the Σ5 (210)[001] symmetric tilt grain boundary in fcc Cu, pulled along its normal at 0 K with the lateral lattice held, 30-site bicrystal 3.6 Å across at its narrowest with boundaries 12 Å apart / RPBE (remark: not checked against measurements) / change in the ideal tensile strength from the perfect crystal's (that being pulled the same way in its smallest cell): -13.9 %